DFT results

Crystal  System  Functional  Remark  Result
dissociation step *CH3C(O)2CHCO → *CH3C(CH)(O)O + *CO on the (100) facet of Ir  -  rev-vdW-DF2  this method missed its lab check  Ea from the adsorbed reactant 0.80 eV
the reaction NH3* → NH2* + H* on Ru(0001) precovered with 2.9 CH2CHCH2 per nm²  1.02 nm² cell  rev-vdW-DF2  this method missed its lab check on clean surfaces' barriers  Ea from the adsorbed reactant 0.97 eV; Ea,rev (from separately adsorbed products) 1.49 eV; transition-state destabilization relative to the clean surface, both energies referenced to the gas (positive = less stable) 0.26 eV
the reaction Rh(acac)3* → Rh(acac)2* + acac* on Rh(211) precovered with 5.6 O per nm²  1.78 nm² cell, acac: acetylacetonate  rev-vdW-DF2  this method missed its lab check on clean surfaces' barriers; DFT didn't follow the whole path  Ea from the adsorbed reactant 1.15 eV